| Formula | Case | Functional | Remark | Strain imposed on the film's plane through the basal lattice constant (positive if tensile) [%] | Strain imposed on the film's plane through lattice constant c (positive if tensile) [%] |
|---|---|---|---|---|---|
| rutile TiO2 with 2 Al_Ti and 1 V_O per 8-f.u. cell | lowest arrangement found, (110) film strained 50% of the way to the lattice of IrO2, space group Cm | GGA-PBEsol | not checked against measurements; the film keeps a shear from its dopants' order | -0.83 | 3.51 |